Computed values

Calculations on ZrSnPt3Se10 [P3m1] (at 1.5 GPa) with rVV10 yield a lowest optical phonon frequency at Γ (imaginary shown as negative) of 19.79 1/cm.

Calculations on nickel(II) oxide (NiO) [P4$_2$/mmc] with rev-vdW-DF2 yield a lowest optical phonon frequency at Γ (imaginary shown as negative) of 213.6 1/cm.

Calculations on Pt$_3$HgO$_6$ [Cmmm] with DFT-PBEsol yield a lowest optical phonon frequency at Γ (imaginary shown as negative) of 71.00 1/cm, a direction-averaged lattice contribution to the thermal conductivity at 300 K of 31.25 W/(m K) and an average κ$_L$ at 300 K (isotopically pure) of 31.71 W/(m K).

With PET-OMAD-S (machine-learned potential), we obtain for B$_2$NP [P3m1] a lowest optical phonon frequency at Γ (imaginary shown as negative) of 266.5 1/cm.